With DFT (r2SCAN), we obtain for Cd3 O2 S14 Zn13 [#115] an average volume per atom of 19.4 A^3/atom.

Calculations on Al2 Br8 Ge1 Hg4 Te5 [#82] with derived from HSE06 and from an estimate of the branch point (r²SCAN+rVV10) yield a shifted branch-point energy relative to the conduction band minimum of -0.44 eV.

Calculations on Ru(0001) on ZnO(11−20) (wurtzite structure) with r²SCAN+rVV10 (remark: this method failed a lab check: a work of adhesion's change between two substrates) yield a separation work of 1.85 J m-2, an adhesion energy W_ad (capped at twice the metal's surface energy) of 1.85 J m-2 and a Young contact angle θ_Y of 116 degrees.

Calculations on Si(110) covered by IrGe with DFT (r2SCAN) yield an areal energy density of the interface of -0.0705 J m-2.